DFT results

Within HSE06 ΔSCF on r²SCAN+rVV10 geometries, a surface Al atom (bonded to F and 3 O, and to C of the adsorbate; 1.5 Å below the adsorbate-free surface's top heavy atom) beside intact adsorbed GaMe3 on am-Al<sub>2</sub>O<sub>3</sub> with a surface F concentration of 7.2 at./nm² (θ = 0.90 nm⁻²) (remark: its lab check passed, but had no case like this; one small patch, and a learned potential made the glass; the surface is metastable, as it has a lower form; its calibration, in a metal, may not carry over; at best metastable, as a reacted form is lower; a bond of the surface opens) is found to have a BE(Al 2p3/2) relative to E<sub>vac</sub> of the surface prior to adsorption (single-line experimental calibration) of 81.93 eV.